compound  symmetry  case  method  remark  surface energy [J/m²]
Ti₂HfCN₂(110) surface  No. 139  film 4.4 angstroms in thickness  PET-OMAD-S (machine-learned potential)  -  1.49
ordered CdS₀.₅Se₀.₅(11-20) surface  No. 160  film 4.2 angstroms in thickness  PET-OMAD-S+D3(BJ) (machine-learned potential)  -  0.52
Na-Au compound Na₂Au  No. 140  (101)-oriented surface, film 4.3 angstroms in thickness  DFT-PBEsol  doubtful: it includes the strain energy of another functional's geometry  0.40
HgZnSe2  P3m1  (11-20) surface, 6.2 Å film  DFT-PBE  doubtful: it includes the strain energy of another functional's geometry  0.20
MoNi  P4/nmm  (101) surface, 10.9 Å film  DFT-PBEsol  doubtful: it includes the strain energy of another functional's geometry  2.95
rhombohedral indium oxide(0001) surface  -  film 9.8 angstroms in thickness  DFT-r2SCAN  doubtful: it includes the strain energy of another functional's geometry  1.28
rhombohedral Al4C3  R-3m  (11-20) surface, 8.3 Å film  WC  doubtful: it includes the strain energy of another functional's geometry  2.11
β-antimony tetroxide(100) surface  No. 15  film 8.7 angstroms in thickness  PET-OMAD-S (machine-learned potential)  -  1.28
HfWN₂ (hafnium tungsten nitride)  No. 187  (11-20)-oriented surface, film 8.8 angstroms in thickness  DFT-PBEsol  doubtful: it includes the strain energy of another functional's geometry  2.66
titanium monosulfide(11-20) surface  No. 187  film 11.2 angstroms in thickness  MACE-MPA-0 (machine-learned potential)  -  1.36
CuSi₂P₃(11-20) surface  No. 156  film 5.6 angstroms in thickness  PET-MAD-S 1.6 (machine-learned potential)  -  0.58
Nb2CN  P3m1  (11-20) surface, 4.9 Å film  DFT-PBE  -  1.31